{"compound": "Cu2MgSnSe4", "space_group": "I-42m", "system": "(001) surface", "method": "r2SCAN", "remark": "may be polar", "surface energy [J/m2]": 0.9}
{"compound": "W2O5 (tungsten pentoxide)", "space_group": "Cmmm, No. 65", "system": "(150)-oriented surface", "method": "r2SCAN", "remark": "perhaps lowered by a distortion", "surface energy [J/m2]": 0.9}
{"compound": "Ru5Si3", "space_group": "Pbam", "system": "(031) surface", "method": "PBEsol", "surface energy [J/m2]": 2.5}
{"compound": "HgZn15Si8O40", "space_group": "P1", "system": "(20-1) surface", "method": "r2SCAN", "surface energy [J/m2]": 0.7}
{"compound": "Ti2V4O9", "space_group": "P-3c1", "system": "(01-11) surface", "method": "r2SCAN+U", "surface energy [J/m2]": 1.7}
{"compound": "Y3InO", "space_group": "Pm-3m", "system": "(100) surface", "method": "r2SCAN", "surface energy [J/m2]": 1.0}
{"compound": "Sb4TeS2 (10-14)", "space_group": "R-3m, No. 166", "method": "r2SCAN+D4", "remark": "perhaps lowered by a distortion", "surface energy [J/m2]": 0.4}
{"compound": "Nb5V2", "space_group": "I4/mmm", "system": "(107) surface", "method": "PBEsol", "surface energy [J/m2]": 2.3}
{"compound": "Ca4MnO5 (10-17)", "space_group": "R-3m, No. 166", "method": "r2SCAN+U", "surface energy [J/m2]": 0.9}
{"compound": "CaCu5-type YCu5 (30-31)", "method": "r2SCAN", "surface energy [J/m2]": 1.6}
{"compound": "NiGeP (10-1)", "space_group": "P21/c, No. 14", "system": "ISPIN = 1", "method": "r2SCAN", "surface energy [J/m2]": 1.0}
{"compound": "Ag2SnTe3 (11-3)", "space_group": "Cc, No. 9", "method": "r2SCAN+rVV10", "surface energy [J/m2]": 0.5}
{"compound": "Ag2Se (silver selenide)", "space_group": "P212121, No. 19", "system": "(101)-oriented surface", "method": "r2SCAN+rVV10", "surface energy [J/m2]": 0.6}
{"compound": "Cu2O", "space_group": "Pn-3m", "system": "(110) surface", "method": "r2SCAN", "surface energy [J/m2]": 1.0}
{"compound": "SrV2O6 (strontium metavanadate)", "space_group": "Pnma, No. 62", "system": "(010)-oriented surface", "method": "r2SCAN", "surface energy [J/m2]": 0.6}
{"compound": "Hf3AlN", "space_group": "Cmcm", "system": "(011) surface", "method": "r2SCAN+rVV10", "surface energy [J/m2]": 2.4}
{"compound": "Pd4Ge (1-11)", "space_group": "P-1, No. 2", "method": "RPBE", "surface energy [J/m2]": 0.9}
{"compound": "skutterudite rhodium triantimonide (301)", "method": "r2SCAN+rVV10", "surface energy [J/m2]": 1.2}
{"compound": "HgCdTe2 (100)", "space_group": "I-42d, No. 122", "method": "r2SCAN", "surface energy [J/m2]": 0.2}
{"compound": "RhPd (0001)", "space_group": "R-3m, No. 166", "method": "r2SCAN", "surface energy [J/m2]": 1.4}
{"compound": "HgBiAs (01-11)", "space_group": "P3m1, No. 156", "method": "r2SCAN+rVV10", "surface energy [J/m2]": 0.5}
{"compound": "In2S3", "space_group": "I41/amd", "system": "(110) surface", "method": "r2SCAN", "surface energy [J/m2]": 0.4}
{"compound": "BaPd5 (21-32)", "space_group": "P6/mmm, No. 191", "method": "r2SCAN", "surface energy [J/m2]": 1.3}
{"compound": "Lu2Mo3O12", "space_group": "C2/c", "system": "(023) surface", "method": "r2SCAN", "surface energy [J/m2]": 0.6}